Ag$_3$SiTe$_4$ (I$\bar{4}$2m) | PBEsol | E$_{form}$ -0.02 eV per atom
TaTcIrIn (P4$_2$/mmc) | PBEsol | E$_{form}$ -0.21 eV per atom
La2PdNiSn2 (P-6m2) | r²SCAN (remark: doubtful: it relaxed to a cell whose proportions differ from the given one's by over 8%) | E$_{form}$ -0.76 eV per atom
Sc$_2$SeTe$_2$ (R$\bar{3}$m) | LDA | E$_{form}$ -1.36 eV per atom
Cd$_2$SnGeAs$_4$ (Ama2) | TM (remark: doubtful: it includes the strain energy of another functional's geometry) | E$_{form}$ 0.03 eV per atom
Fe$_6$Pt$_5$Ni (Immm) | r²SCAN | E$_{form}$ -0.30 eV per atom
ScInPbI$_6$ (P312) | PBEsol | E$_{form}$ -1.03 eV per atom
Mg$_2$GdLi (I4/mmm) | r²SCAN | E$_{form}$ 0.02 eV per atom
Sc$_2$TiLaO$_6$ (R3) | LDA (remark: doubtful: it includes the strain energy of another functional's geometry) | E$_{form}$ -3.59 eV per atom
TiFe$_2$Zn (P4/mmm) | WC (remark: doubtful: it includes the strain energy of another functional's geometry) | E$_{form}$ -0.13 eV per atom
WRh (Amm2) | MACE-MPA-0 (machine-learned potential) | E$_{form}$ -0.08 eV per atom
HfPt$_2$S$_6$ (P$\bar{3}$1m) | LDA | E$_{form}$ -0.92 eV per atom
Cs$_4$RbKAs$_2$ (P$\bar{6}$m2) | HSE06 | E$_{form}$ -0.32 eV per atom
Ba$_2$SrIrS$_6$ (Fm$\bar{3}$m) | SevenNet-l3i5 (machine-learned potential) | E$_{form}$ -1.06 eV per atom
Ti$_6$Ga$_2$O (Fm$\bar{3}$m) | MACE-MPA-0 (machine-learned potential) | E$_{form}$ -0.91 eV per atom
Cu$_2$SnP$_2$ (P$\bar{3}$m1) | MS-B86bl (remark: doubtful: it includes the strain energy of another functional's geometry) | E$_{form}$ 0.05 eV per atom
AlGaIn₆N₆Sb₂ (Cm) | SG4 (remark: doubtful: it includes the strain energy of another functional's geometry) | E$_{form}$ 0.12 eV per atom
NaSbTe$_2$ (C2/c) | MACE-MPA-0 (machine-learned potential) | E$_{form}$ -0.48 eV per atom
CoPdZrSi2 (F222), F222 order | PET-OMat-S (machine-learned potential) | E$_{form}$ -0.77 eV per atom
EuCo4Sb3 (P4/mmm) | MACE-MPA-0 (machine-learned potential) | E$_{form}$ -0.13 eV per atom
CaPtSn (P2$_1$3) | SG4 | E$_{form}$ -0.71 eV per atom
TaCu$_3$ (Fm$\bar{3}$m) | PET-OMAD-S (machine-learned potential) | E$_{form}$ 0.08 eV per atom
GeSn$_5$C$_2$ (Pm) | HSE06 (remark: doubtful: it includes the strain energy of another functional's geometry) | E$_{form}$ 0.64 eV per atom
Hf2TaGe2 (P4/mbm) | r²SCAN | E$_{form}$ -0.70 eV per atom
K2TiFCl4 (P4/mmm) | PBEsol | E$_{form}$ -2.15 eV per atom
ScGaO$_3$ (P6$_3$/mmc) | WC (remark: doubtful: it includes the strain energy of another functional's geometry) | E$_{form}$ -2.54 eV per atom
InAl$_3$N$_2$As$_2$ (Cmm2) | vdW-DF2 (remark: doubtful: it includes the strain energy of another functional's geometry) | E$_{form}$ -0.57 eV per atom
Mg$_5$BeSSe$_5$ (R3) | PET-MAD-S 1.6 (machine-learned potential) | E$_{form}$ -1.40 eV per atom
Pd3SnSSe4 (P3m1) | LDA (remark: doubtful: it includes the strain energy of another functional's geometry) | E$_{form}$ -0.33 eV per atom
Ca$_2$N$_2$S (C2/c) | r²SCAN | E$_{form}$ -1.30 eV per atom
Fe$_6$AlGe$_2$ (P$\bar{6}$2m) | LDA (remark: doubtful: it includes the strain energy of another functional's geometry) | E$_{form}$ -0.08 eV per atom
Nb$_4$GaO$_8$ (F$\bar{4}$3m) | TM | E$_{form}$ -2.23 eV per atom